{"formula": "tetragonal Mo4Ru2NiAl9", "sg": "No. 99", "xc": "vdW-DF-C09", "density of states within about 0.4 eV of the Fermi level [states/eV per atom]": 0.529}
{"formula": "MnAuSe4", "sg": "P2/m", "case": "spins parallel", "xc": "GGA-PBEsol", "density of states within about 0.4 eV of the Fermi level [states/eV per atom]": 0.404, "spin polarisation near the Fermi level [%]": -48.17, "largest spin moment on one atom [μB]": 2.234}
{"formula": "WMo2NbSe8", "sg": "P3m1", "xc": "rVV10", "density of states within about 0.4 eV of the Fermi level [states/eV per atom]": 0.255, "shear modulus (Hill average) [GPa]": 28.64, "Young's modulus (Hill average) [GPa]": 72.03, "elastic constant C11 [GPa]": 155.5, "elastic constant C12 [GPa]": 43.03, "elastic constant C13 [GPa]": 14.01}
{"formula": "Al4NP2Sb", "sg": "Amm2", "case": "Pm order with 62% unlike pairs", "xc": "r²SCAN", "density of states within about 0.4 eV of the Fermi level [states/eV per atom]": 0.127, "energy relative to the Pm order with 46% unlike pairs [meV/atom]": 32.80}
{"formula": "triclinic C10H6Br2AgI4N2", "sg": "No. 2", "case": "at 2 GPa", "xc": "r2SCAN+D3(BJ)", "remark": "doubtful: the average over energy may be far from the value at the Fermi level itself, and can even change the other way", "density of states within about 0.4 eV of the Fermi level [states/eV per atom]": 0.116}
{"formula": "rhombohedral Al3B4N6As", "sg": "No. 160", "case": "+1.6% biaxial strain in the (0001) plane", "xc": "MS-PBEl", "density of states within about 0.4 eV of the Fermi level [states/eV per atom]": 0.050, "energy relative to the unstrained cell [meV/atom]": 6.234, "mean in-plane stress, positive in tension [GPa]": 7.317}
{"formula": "orthorhombic Zr6FeCd5", "sg": "No. 71", "xc": "r²SCAN", "density of states within about 0.4 eV of the Fermi level [states/eV per atom]": 0.673}
{"formula": "rhombohedral Mo6Al7", "sg": "No. 166", "case": "+2% uniaxial strain along [0001]", "xc": "HSE", "density of states within about 0.4 eV of the Fermi level [states/eV per atom]": 0.440}
{"formula": "trigonal ordered MoTaS2.5Te1.5", "sg": "No. 156", "xc": "SOGGA", "remark": "doubtful", "density of states within about 0.4 eV of the Fermi level [states/eV per atom]": 0.438, "spin polarisation near the Fermi level [%]": -1.52}
{"formula": "monoclinic LaCoNiGa5", "sg": "No. 12", "xc": "GGA-PBEsol", "density of states within about 0.4 eV of the Fermi level [states/eV per atom]": 0.411, "highest zone-centre vibration of the computed cell [cm⁻¹]": 344.9, "energy relative to the Imm2 order [meV/atom]": -1.995}
{"formula": "cubic ordered Zr0.5Ti0.5Ta6W", "sg": "No. 202", "case": "+3% uniaxial strain along [110], other dimensions held", "xc": "r²SCAN", "density of states within about 0.4 eV of the Fermi level [states/eV per atom]": 0.915, "energy relative to the unstrained cell [meV/atom]": 13.09, "uniaxial stress, positive in tension [GPa]": 7.568}
{"formula": "rhombohedral TaTi3Si4C8", "sg": "No. 160", "case": "at 6 GPa", "xc": "r2SCAN+SOC", "density of states within about 0.4 eV of the Fermi level [states/eV per atom]": 0.161}
{"formula": "tetragonal Np2Te5", "sg": "No. 137", "xc": "HSE", "density of states within about 0.4 eV of the Fermi level [states/eV per atom]": 0.534, "spin polarisation near the Fermi level [%]": 46.92}
{"formula": "trigonal Ba5V5O14", "sg": "No. 164", "case": "at 4 GPa", "xc": "GGA-PBEsol", "density of states within about 0.4 eV of the Fermi level [states/eV per atom]": 0.386, "spin polarisation near the Fermi level [%]": 48.19, "largest spin moment on one atom [μB]": 1.549}
{"formula": "tetragonal V2CrCo9", "sg": "No. 123", "xc": "GGA-PBEsol", "density of states within about 0.4 eV of the Fermi level [states/eV per atom]": 1.076, "shear modulus (Hill average) [GPa]": 174.7, "Young's modulus (Hill average) [GPa]": 435.0, "elastic constant C11 [GPa]": 446.3, "elastic constant C12 [GPa]": 203.6, "elastic constant C13 [GPa]": 203.1}
{"formula": "Mg5CoS6", "sg": "C2/m", "xc": "optB88-vdW", "density of states within about 0.4 eV of the Fermi level [states/eV per atom]": 0.473, "spin polarisation near the Fermi level [%]": -40.93, "largest spin moment on one atom [μB]": 2.254}
{"formula": "trigonal Ga5AlN3As3", "sg": "No. 156", "case": "+1.2% biaxial strain in the (0001) plane", "xc": "BEEF-vdW", "density of states within about 0.4 eV of the Fermi level [states/eV per atom]": 0.106}
{"formula": "cubic TiFeIrZn", "sg": "No. 216", "case": "spins tetrahedral", "xc": "LDA", "density of states within about 0.4 eV of the Fermi level [states/eV per atom]": 1.142, "largest spin moment on one atom [μB]": 0.000, "energy relative to the parallel start [meV per Fe atom]": 27.02}
{"formula": "tetragonal Mo5Ge3", "sg": "No. 140", "case": "+0.75% uniaxial strain along [001]", "xc": "r²SCAN", "density of states within about 0.4 eV of the Fermi level [states/eV per atom]": 0.645, "energy relative to the unstrained cell [meV/atom]": 0.801, "uniaxial stress, positive in tension [GPa]": 2.207}
{"formula": "hexagonal Au2SnBi", "sg": "No. 187", "case": "P-6m2 order with 50% unlike pairs", "xc": "r2SCAN+D3(BJ)", "density of states within about 0.4 eV of the Fermi level [states/eV per atom]": 0.392}
{"formula": "orthorhombic Co5Ti6", "sg": "No. 71", "case": "on the lattice of Co5Al6", "xc": "r²SCAN", "density of states within about 0.4 eV of the Fermi level [states/eV per atom]": 1.038, "shear modulus (Hill average) [GPa]": 54.47, "Young's modulus (Hill average) [GPa]": 152.5, "Poisson's ratio (Hill average)": 0.400, "longitudinal speed of sound in a polycrystal [km/s]": 6.705, "transverse speed of sound in a polycrystal [km/s]": 2.743}
{"formula": "BiSb3S3", "sg": "R-3m", "xc": "r2SCAN-L", "density of states within about 0.4 eV of the Fermi level [states/eV per atom]": 0.090}
{"formula": "trigonal PtTiNb2S8", "sg": "No. 156", "case": "at 4.5 GPa", "xc": "rev-vdW-DF2", "density of states within about 0.4 eV of the Fermi level [states/eV per atom]": 0.387}
{"formula": "tetragonal V2Au3Zn", "sg": "No. 123", "xc": "GGA-PBEsol", "density of states within about 0.4 eV of the Fermi level [states/eV per atom]": 0.906, "largest spin moment on one atom [μB]": 1.172}